Calculated properties

r2SCAN+SOC predicts that C5 Ta2 W1 Zr2 (space group C2/m) has a D(E) averaged from about 0.2 eV below to about 0.2 eV above E$_{F}$ of 0.322 states/eV per atom. r2SCAN+rVV10 gives a sheet of MnSeTe (space group P3m1) (3 layers) a cleavage energy of 0.46 J/m². r2SCAN predicts that Lu1 O8 Sc1 Ta2 (space group P2) has a calculated band gap of 4.60 eV. WC gives L12 TiRh$_{3}$ a D(E) averaged from about 0.4 eV below to about 0.4 eV above E$_{F}$ of 0.911 states/eV per atom. HSE06 predicts that a neutral Mo-on-Zr antisite (3-fold site) in ZrMoCN (space group P3) (36-atom cell) has a D(E) averaged from about 0.4 eV below to about 0.4 eV above E$_{F}$ of 0.289 states/eV per atom. PET-MAD-S 1.6 (machine-learned potential) predicts that tungsten on the niobium site (site 1 of 3) in Nb7 Ti1 (space group I4/mmm) (on 1 of 28 sublattice sites) has a substitutional energy of -0.11 eV. HSE06 predicts that Ca1 Mg6 Y2(10-10) (space group P6/mmm) (slab thickness = 15.6 Å) has a D(E) averaged from about 0.2 eV below to about 0.2 eV above E$_{F}$ of 0.854 states/eV per atom. HSE06 predicts that a (111)-oriented surface of vacancy-ordered double perovskite Rb2PdI6 (d_slab = 19.1 Å) has a calculated band gap of 0.73 eV. r2SCAN+D3(BJ) predicts that a two-dimensional (2D) nanosheet of Se10 Sn2 Ta1 Ti2 (space group C2/m) (2 monolayers) has a workfunction of 5.50 eV. r2SCAN+D3(BJ) predicts that aluminum on the titanium site in Se1 Te3 Ti1 Zr1 (space group Pm) (on 1 of 4 sublattice sites) has a unit-cell parameter a of 6.565 angstrom, a b-axis lattice constant of 3.830 angstrom, a c-axis lattice parameter of 6.664 angstrom, an average bond length at the dopant site (6 nearest neighbors) of 2.731 angstrom and a change in average atomic volume of 0.476 %. PET-OMat-S (machine-learned potential) predicts that P3 Y2 Zr1 (space group I4/mmm) has a Hill shear modulus of 62.19 GPa, an E$_{VRH}$ of 153.8 GPa, an elastic stiffness c11 of 172.5 GPa, an elastic stiffness c12 of 88.96 GPa, an elastic stiffness c13 of 27.84 GPa and an elastic stiffness c33 of 242.9 GPa. HSE06 predicts that S1 Se2 Te1 Zn4(11-20) (space group R3m) (slab thickness = 6.0 Å) has a calculated band gap of 2.86 eV. r2SCAN+rVV10 gives lead on the aluminum site in Al1 Nb1 O6 Sr2 (space group Fm-3m) (on 1 of 4 sublattice sites) a substitutional energy of 9.21 eV. HSE12s predicts that Nb4 Rh1 Ti4 (space group I4/mmm) has a D(E) averaged from about 0.4 eV below to about 0.4 eV above E$_{F}$ of 1.116 states/eV per atom. PBEsol predicts that Ca1 Cl4 I2 Rb1 V1 (space group C2) has a volume per atom of 33.1 Å³ per atom. LDA gives the (110) surface of MnCo2Al3 (space group P4/mmm) (8.0 Å film) a workfunction of 4.79 eV. LDA predicts that the (100) surface of TiW4 (space group I4/m) (10.6 Å film) has a workfunction of 4.20 eV. r2SCAN gives the (010) surface of Sc2Pt4AlSi (space group Amm2) (7.1 Å film) a surface formation energy of 1.86 J/m². PBEsol predicts that As substituting for P in Sr2CaP2O8 (space group R-3m) (1 in 8) has a substitutional energy of 4.20 eV. r2SCAN predicts that Ca1 Li2 Pb2 Y1 (space group C2/m) has a D(E) averaged from about 0.4 eV below to about 0.4 eV above E$_{F}$ of 0.382 states/eV per atom. PBEsol+DMFT predicts that Co2 Y3 Zn1 (space group P4/mmm) has a calculated band gap of 0.00 eV. LDA predicts that Co1 S4 Ti2(001) (space group C2/m) (slab thickness = 5.1 Å) has a workfunction of 5.05 eV. PET-OMAD-S (machine-learned potential) predicts that Cd1 O6 Sn1 W1 (space group P4$_{2}$nm) has an elastic stiffness c44 of 50.56 GPa, a Poisson's ratio (Hill) of 0.340, a speed of sound (longitudinal, polycrystalline) of 5.798 km s⁻¹, a transverse elastic wave velocity in the polycrystal of 2.856 km s⁻¹ and a Θ$_{D}$ (elastic) of 412.3 K. r2SCAN gives Ba1 Mg1 O8 Se2 (space group R-3) a ΔE$_{f}$ of -1.73 eV per atom.